formula, space group, system, theory, remark, result
TiN(111) capped with a complete NH layer in place of the next N layer, -, "tetrakis(dimethylamido)hafnium adsorbed, surface cell area 0.93 nm²", transition-state theory on r²SCAN+rVV10, not checked against measurements, "Arrhenius activation energy for molecular desorption (250 °C) 0.84 eV; log₁₀ of the Arrhenius prefactor for desorption of the intact molecule, in s⁻¹, at 250 °C 19.7; log10 of the rate constant for non-dissociative desorption in s⁻¹ at 150 °C 9.7; log10 of the rate constant for non-dissociative desorption in s⁻¹ at 250 °C 11.6; log10 of the rate constant for non-dissociative desorption in s⁻¹ at 350 °C 12.9"
near-interfacial H_i defect in an a-Al₂O₃/a-In₃GaZn₂O₈ stack, -, "site in a-Al₂O₃ at 3.2 Å from interface no. 1, bound to 1 O in the +1 state and to 2 Al plus 1 Zn in the -1 state", hybrid DFT (HSE06), one site in one model, "net magnetic moment (spin only) in charge state +1 0.00 μ_B; shortest bond length of the H atom, to O, charge state +1 0.980 Å; partial charge of the hydrogen atom from intrinsic atomic orbitals, charge state +1 0.39 e"
Σ67 (972)[-111] symmetric tilt grain boundary in fcc Ir, -, -, PBEsol + spin-orbit coupling + Landauer transport, the same calculation in r2SCAN missed its lab check, Sharvin-corrected specific resistance 0.517 fΩ m²; R̄ 49.8 %; area-normalized Landauer conductance 0.9640 ×10¹⁵ S/m²
4H-silicon carbide, -, "interstitial C (Cᵢ), 4H polytype, charge -1, spin 1/2, about Cs symmetry, nucleus: C with 4 Si at 1.82 to 1.92 Å, 3.7 Å from the atom with the most spin, mean of 2 alike", hybrid DFT (HSE06), -, smallest-magnitude principal value of the ¹³C hyperfine tensor 8.37 MHz; ¹³C hyperfine tensor eigenvalue with the second-largest absolute value 8.44 MHz; ¹³C hyperfine principal value Azz (largest in magnitude) 14.4 MHz; core-polarization contribution to the ¹³C isotropic hyperfine coupling constant -1.58 MHz
bare GaAs(110) surface, -, "surface Ga atom (bonded to 3 As, and to N of the adsorbate; 0.1 Å below the adsorbate-free surface's top heavy atom) beside the adsorbed product of the step SiMe3(NMe2) → SiMe3* + NMe2*, surface coverage 0.74 nm⁻²", PBEsol ΔSCF on r²SCAN+rVV10 geometries, "its lab check passed, but had no case like this; the product may have lower forms", ΔEB(Ga 2p3/2) relative to the substrate line -0.31 eV
gas-phase reaction Sc(triaz)3 → Sc(triaz)2 + triaz, -, "triaz: 1,3-diisopropyltriazenido", PBE0-D3(BJ), not checked against measurements; the functionals disagree widely, bond-breaking enthalpy at 298 K 436.2 kJ/mol; entropy of reaction at 298 K and 1 bar 279 J/(mol K)
gas-phase dissociative ionization e⁻ + GeEt3Cl → GeEt2Cl + C2H5⁺ + 2 e⁻, -, -, B2GP-PLYP-D3(BJ)//ωB97X-D3(BJ), not checked against measurements, thermochemical onset at 0 K 11.32 eV
H₃O⁺-assisted hydrolysis of GaCl₂(H₂O)–AsH₂ (a cluster mimicking GaAs) at the Ga–As bond in water, -, "3 more waters included explicitly, 1 mol dm⁻³ etchant, proceeds by hydrolysis", ωB97M-V/SMD//B3LYP-D4, this method missed its lab check; includes the metal's uptake of water; the metal may hold too few waters, ΔG of the reactant complex vs. separated reactants (25 °C) 27.1 kJ/mol; Gibbs energy at 25 °C of the hydrogen-transfer transition state TS1 with respect to the infinitely separated reactants 66.6 kJ/mol; G_INT − ΣG(isolated reactants) at 25 °C for the intact-bond intermediate with nothing new on the metal apart from water 32.1 kJ/mol; G(product complex) − G(separated reactants) at 25 °C 19.0 kJ/mol
"tetragonal (P42/nmc) ZrO2 with Al on 6.25% of the cation sites, Ga on 6.25% of the cation sites and compensating vacancies on 3.12% of the O sites", -, "stress-free, one quasi-random Zr28Al2Ga2O62 cell", r²SCAN+rVV10, "not checked against measurements; the tetragonal cell is distorted, and is tetragonal only on average", calculated energy gap (counting any defect levels) 4.19 eV
CFO(ads) on Rh(211), -, -, rev-vdW-DF2, -, "net adsorbate charge (Bader partitioning of the electron density) -0.39 e; work-function difference between the surface with and without the adsorbate, one adsorbate per 1.07 nm² 0.39 eV; upper end of the adsorbate's harmonic vibrational spectrum 1446 1/cm"
AlB2-type niobium diboride, P6/mmm, r2SCAN lattice parameters and atomic positions, DFT (PBEsol), -, mean Fermi velocity vF 8.79 ×10⁵ m/s
"Si(100)-(2×1), with one F on each dimer atom", -, "etch step F2(g) → F (on a further Si) + F (on its neighbour Si and the site's own Ge), with the surface's Si-Ge (the named bond) parted (the first reaction of F2 near the Ge-Si back bond of (*Si)2(*SiF)GeF; Ge in place of the reacting Si atom), 1.18 nm² cell", RPBE//r²SCAN+rVV10, not checked against measurements, binding energy of the reactant on the surface before reaction (negative if bound) 0.25 eV; energy of the product relative to the separated reactants -4.64 eV
"hydroxylated monoclinic HfO₂(1̄11) surface (2.3 terminal OH/nm², 2.3 bridging OH/nm²)", -, "Cl atom (in Cl3Zr; bonded to Zr) of reacted ZrCl4 (split into Cl3Zr (on Hf and O) and Cl (on Hf)), surface coverage 0.76 nm⁻²", r²SCAN ΔSCF on r²SCAN+rVV10 geometries, not checked against measurements; other products may be lower, "EB(Cl 2p3/2) − EB(Cl 2p3/2, Cl bonded to Zr in ZrCl₄ gas) -2.68 eV; initial-state contribution to the chlorine 2p3/2 chemical shift from chlorine bonded to zirconium in ZrCl₄ vapour -1.54 eV; Cl 2p3/2 BE shift due to final-state effects, referenced to Cl bound to Zr in ZrCl₄ vapor -1.14 eV"
the gas-phase dissociative electron attachment e⁻ + GeH2Ph → GeHPh + H⁻, -, -, r²SCAN-D4//ωB97X-D3(BJ), not checked against measurements, thermochemical onset at 0 K 1.77 eV
amorphous Ga-Zn-O with Ga:Zn = 1:2, -, "Ga atom (bonded to 4 O; 2.36 Å from the defect) at interstitial H (charge +1; as a hydroxyl; nearest metals Ga at 2.4 Å, Zn at 2.4 Å, Zn at 2.4 Å, Zn at 2.7 Å and Zn at 2.9 Å)", HSE06 on r²SCAN geometries, such values missed their lab check; a learned potential made the glass; includes a lasting rearrangement of the glass, ⁷¹Ga quadrupolar coupling constant C_Q 13.2 MHz
amorphous SiN:H network in which H makes up 20% of the atoms (Si₄₄N₆₂H₂₆ cell), -, "reaction Si-H + H2S → Si-SH + H2 of one molecule with one Si-H bond, at one 1.48 Å bond picked as typical, with the attacked Si bonded to 1 H and 3 N, and the leaving H to 1 Si, with the molecule beside it, before it reacts", r²SCAN+rVV10, the glass is a bond-switching model, Bader charge on Si at the site of attack 2.95 e; Bader charge on the leaving H atom -0.68 e; Bader charge of the molecule-derived S 0.08 e; Bader charge on the transferred H atom -0.01 e
Al₀.₆₇Sc₀.₃₃N in the zinc blende structure with beryllium occupying 12.5% of the cation sites and compensating vacancies at 4.17% of the nitrogen sites, -, "cell and ions relaxed to zero stress, single Al₂₆Sc₁₆Be₆N₄₆ SQS cell", r²SCAN+rVV10, -, ECN(N) 3.6; average bond distance of N to its bonded neighbors 1.907 Å
dissociation step *CHC → *CH + *C on the Si-terminated (101̄2) facet of NbSi₂, -, -, r²SCAN+rVV10//rev-vdW-DF2, the same calculation in rev-vdW-DF2 missed its lab check, reaction barrier measured from the adsorbed reactant 1.29 eV
amorphous form of AlF₃, -, "reaction Al* + 3 F* + 2 CH4(g) → Al vacancy + AlF(CH3)2(g) + 2 HF(g) at a top Al atom (originally bonded to 5 F), 1.39 nm² supercell", HSE06-D3(BJ)//r²SCAN+rVV10, r2SCAN+rVV10 missed its lab check on which materials etch; one site of one small amorphous model, net reaction energy per atom removed 7.47 eV
clean (1̄11)-oriented monoclinic ZrO₂ surface, -, "C atom (bonded to H and 2 C; one of 3 alike) of intact adsorbed pyridine, surface coverage 0.75 nm⁻²", PBEsol ΔSCF on r²SCAN+rVV10 geometries, not checked against measurements, "core-level C 1s binding-energy shift (relative to C bonded to H and 2 C in gaseous pyridine, 1.39 and 1.39 Å from its heavy neighbours) 0.04 eV"
surface-bound SiHBr₃ on (101̄1)-oriented hexagonal MoSi₂ with silicon termination, -, -, rev-vdW-DF2, -, longest Br-Si bond length in the adsorbate 2.23 Å; d(Si–H) in the adsorbate 1.48 Å
MoO₂Br₂* → MoOBr₂* + O* on Mo(110) precovered with 8.0 O/nm², -, supercell area of 1.12 nm², r²SCAN+rVV10//rev-vdW-DF2, "the same calculation in rev-vdW-DF2 missed its lab check on clean surfaces' barriers; the barrier may be far too high, as the path may not begin at the reactant's lowest pose; the saddle has no imaginary mode on a rigid slab; the layer rearranges into a higher form than its reference, and a lower one may exist", "activation energy of the reverse reaction from the separately adsorbed products 0.43 eV; saddle-point energy with respect to the gaseous reactant -3.85 eV; ΔΔE_TS (covered − clean, each vs. gas phase) 1.86 eV"
"Gd/Nb co-substituted Pca2₁ Hf₀.₅Zr₀.₅O₂ (Gd on 12.5% of cation sites, Nb on 12.5% of cation sites)", -, "no applied stress, random alloy modelled by one Hf₁₂Zr₁₂Gd₄Nb₄O₆₄ SQS, single-domain, axis convention: 1 the longest axis, 3 parallel to P on the fluorite-referenced branch", DFT-LDA, not checked against measurements, piezoelectric coefficient e33 -1.98 C/m²; piezoelectric coefficient e31 -1.60 C/m²; piezoelectric coefficient e32 -1.73 C/m²; piezoelectric coefficient e15 -0.21 C/m²; piezoelectric coefficient e24 0.86 C/m²
anatase TiO₂ supercell of 8 formula units with 4 Ti replaced by Al and 2 O vacancies, -, "relaxed to zero stress, lowest-energy configuration sampled, SG P1, axes as in ideal anatase, a ≤ b", DFT (PBEsol), not checked against measurements; the anatase cell is probably only metastable; the anatase cell is partly reconstructed, lattice constant a 3.382 Å; b-axis length 3.706 Å; unit cell parameter c 10.265 Å; formula-unit volume 30.83 Å3; maximum lattice angle deviation from 90° 16.5 degrees